First-principles data

1. CsNaO (space group P2₁/c, monoclinic): r2SCAN+rVV10 formation energy -1.26 eV/atom
2. BeZr₂ (space group I4/mcm, tetragonal): r2SCAN calculated band gap 0.00 eV
3. LuNaO₂ (space group R-3m, rhombohedral): r2SCAN+rVV10 calculated density 7.41 g/cm^3, decomposition energy (negative if stable) -144 meV atom⁻¹, E_coh 5.97 eV/atom
4. Au₄Hg₃ (space group R-3m, rhombohedral): r2SCAN calculated density 15.87 g/cm^3, decomposition energy (negative if stable) 49 meV atom⁻¹, E_coh 2.13 eV/atom, N(E_F) 0.40 per eV per atom
5. BiO₃Rb (space group Pm-3m, cubic): r2SCAN formation energy -1.18 eV/atom
6. Rh2O3 (space group R-3c): DD-r2SCANH with spin-orbit coupling offset of the lowest direct gap above the band gap computed with DD-r²SCANH 0.19 eV
7. Re3SnAs6 (space group Cmce): r2SCANh calculated E_g (direct) 1.40 eV, calculated density 10.86 g/cm^3
8. BBeZr (space group I4₁md, tetragonal): r2SCAN volume 11.7 Å³ per atom